Calculated properties

* TiIrBr6 (space group C2), sheet, 1 layer: LDA net magnetization 0.1 Bohr magnetons per atom
* LaCuSbO(100) (space group P4/nmm), 8.2 Å film: PW91 surface formation energy 0.7 J m⁻²
* CeSn3, (111) film, about 8 Å thick, with La for the outermost Ce: GGA-PBEsol work function φ 3.9 eV
* BAl3As4 (space group Amm2), Si substituting for B, 1 in 4: GGA-PBE (remark: doubtful: it includes the strain energy of another functional's geometry) substitution energy E$_{sub}$ -0.8 eV
* FeB-type TiSi (space group Pnma): GGA-PBE (remark: doubtful: it includes the strain energy of another functional's geometry) formation energy -0.8 eV per atom [observed: formation enthalpy = -39.2 kcal/mol (orthorhombic)]
* Li$_2$AuGa intermetallic (space group F$\bar{4}$3m), (110) surface, 6.5 Å film: r²SCAN surface formation energy 0.9 J m⁻²
* PtNiGeSi(010) (space group Pmc2$_1$), 5.9 Å film: GGA-PBEsol work function φ 4.8 eV
* ordered W$_{0.5}$Mo$_{0.5}$O$_2$ (space group Cm), atomically thin sheet, 2 layers: GGA-PBE valence band maximum below the vacuum level 6.4 eV
* Cd$_3$F$_2$Cl$_4$ (space group I4/mmm): GGA-PBEsol harmonic mean of the directional hole effective masses 0.805 m_e, ω$_{max}$(Γ) of the simulation cell 486.6 1/cm
* Mg4SiGe (space group P4/mmm): HSE03 theoretical band-gap energy 0.3 eV
* R8 silicon (space group R$\bar{3}$), Sb at a substitutional site (Sb$_{Si}$) (site 2 of 2), 1 in 32: GGA-PBEsol (remark: doubtful) substitution energy E$_{sub}$ 0.9 eV
* 4H hexagonal silver(0001), 16.7 Å film: SCC-DFTB (tight binding) N(E) within ~0.2 eV of E$_F$ 0.344 states/eV per atom
* 4H-silicon carbide(10$\bar{1}$0), 10.7 Å film, hydrogen-capped: LDA theoretical E$_g$^dir 2.526 eV [observed: bulk SiC (cubic, F-43m): smallest direct gap = 6.0 eV (300 K)]
* HgMg3S2Te2 (space group P3m1), (11-20) surface, 10.8 Å film: WC (remark: doubtful: it includes the strain energy of another functional's geometry) surface formation energy 0.3 J m⁻²
* CrB-type calcium monosilicide(001) (space group Cmcm), 11.7 Å film: optB88-vdW (remark: doubtful) N(E) within ~0.2 eV of E$_F$ 0.221 states/eV per atom
* epsilon-Ti2N (space group P42/mnm), (001) surface, 6.1 Å film: r²SCAN surface formation energy 2.9 J m⁻²